| crystal | symmetry | functional | (ρλ)_max (worst transport axis) [×10⁻¹⁶ Ω m²] |
|---|---|---|---|
| CaGa4 | I4/mmm | r²SCAN | 51.1 |
| NiIr3 | P-6m2 | r²SCAN | 13.1 |
| AuCr2Pd6 | Fmmm | r²SCAN | 19.1 |
| CuY2Zn | P4/mmm | r²SCAN | 15.9 |